r²SCAN ΔSCF on r²SCAN+rVV10 geometries gives a C atom (in C4H12NSi; bonded to N and 3 C) of the adsorbed product of the step O-H* + SiH2(NHtBu)2 → O-SiH2(NHtBu)* + tBuNH2 on amorphous SiO2 with 4.1 OH groups/nm² (coverage 0.69 per nm²) (remark: its lab check passed, but had no case like this; one small patch, and a learned potential made the glass; the surface is metastable, as it has a lower form; the product may have lower forms) a C 1s binding energy (referenced to the vacuum level of the adsorbate-free surface, calibrated to one measured line) of 291.58 eV.